crystal & system & method & remark & Gibbs adsorption energy within the harmonic approximation at 200 °C and 10 Pa [eV] & Gibbs adsorption energy within the harmonic approximation at 300 °C and 10 Pa [eV] & Gibbs adsorption energy within the harmonic approximation at 400 °C and 10 Pa [eV] \\
\hline
Hdmap adsorbed on Al-terminated Ni2Al3(10-11) & Hdmap: 1-dimethylamino-2-propanol & r²SCAN+rVV10//rev-vdW-DF2 & the same calculation in rev-vdW-DF2 missed its lab check on binding energies & -0.04 & 0.26 & 0.54 \\
ZrF3 adsorbate on D0₂₃-type ZrAl3(110), Al termination & - & r²SCAN+rVV10//rev-vdW-DF2 & the same calculation in rev-vdW-DF2 missed its lab check on binding energies & -1.58 & -1.30 & -1.02 \\
Cu(iPr-amd) adsorbed on Al/Cu-terminated η2-CuAl(001) (axes b < c < a) & iPr-amd: N,N'-diisopropylacetamidinate & r²SCAN+rVV10//rev-vdW-DF2 & the same calculation in rev-vdW-DF2 missed its lab check on binding energies & -3.14 & -2.83 & -2.51 \\
SiH3CH3 on (110)-oriented tetragonal MoSi2 with a mixed Mo/Si terminating layer & - & r²SCAN+rVV10//rev-vdW-DF2 & the same calculation in rev-vdW-DF2 missed its lab check on binding energies & -0.36 & -0.12 & 0.12 \\
AlCl adsorbed on Al-terminated NiAl(100) & - & r²SCAN+rVV10//rev-vdW-DF2 & the same calculation in rev-vdW-DF2 missed its lab check on binding energies & -1.89 & -1.65 & -1.42 \\
adsorbed cyclo-C(CO)CHCHCHCH on the (111) surface of platinum & - & RPBE//rev-vdW-DF2 & the same calculation in rev-vdW-DF2 missed its lab check on binding energies & 0.08 & 0.39 & 0.70 \\
CH3NC(CH3)NCH2 on the Co/Si-terminated (110) surface of CoSi2 & - & rev-vdW-DF2 & this method missed its lab check on binding energies & -1.81 & -1.50 & -1.20 \\